formula & symmetry & case & theory & electron work function [eV] \\
\hline
La2Pd4GaSi3 & P-4m2 & (112) surface, ending in PdSi over La2Pd2GaSi & DFT (r2SCAN) & 3.72 \\
Nd2BiN & P4/nmm & (001) surface, ending in Nd over Bi & r2SCAN+rVV10 & 3.82 \\
(10$\bar{1}$0)-oriented Ni$_{2}$Sc$_{3}$Zn$_{3}$ surface & P$\bar{6}$2m, #189 & outermost layer half a plane of ScZn, subsurface Zn & DFT (r2SCAN) & 3.74 \\
(0001)-oriented Al$_{5}$Ba$_{5}$Sn surface & P$\bar{6}$m2, #187 & outermost layer half a plane of Ba, subsurface BaSn & DFT (r2SCAN) & 2.10 \\
(110)-oriented AlCrMnV surface & F$\bar{4}$3m, #216 & outermost layer AlCrMnV, subsurface AlCrMnV & DFT (r2SCAN) & 4.60 \\
TbPt4In & F-43m & (110) surface, ending in 2 Pt over TbPt2In & DFT (r2SCAN) & 4.42 \\
(001)-oriented As$_{2}$La$_{3}$N$_{3}$Ni$_{2}$ surface & I4/mmm, #139 & outermost layer LaN, subsurface N & DFT (r2SCAN) & 1.86 \\
(0001)-oriented Cu$_{2}$HfP$_{2}$ surface & P$\bar{3}$m1, #164 & outermost layer Cu, subsurface P & DFT (r2SCAN) & 4.40 \\